Computed values

* Ti3Ru2Cu (P4/mmm): GGA-PBEsol lowest Γ-point phonon frequency excluding acoustic modes (imaginary reported as negative) 104.1 cm⁻¹
* Fe5Ga (Cmmm): MACE-MPA-0 (machine-learned potential) lowest Γ-point phonon frequency excluding acoustic modes (imaginary reported as negative) 108.5 cm⁻¹
* Ti-Au-Zn compound TiAuZn2 (Fm-3m): GGA-PBEsol lowest Γ-point phonon frequency excluding acoustic modes (imaginary reported as negative) 124.5 cm⁻¹
* Ti-Ni compound Ti5Ni7 (P-3m1): MEAM (force field) lowest Γ-point phonon frequency excluding acoustic modes (imaginary reported as negative) 88.94 cm⁻¹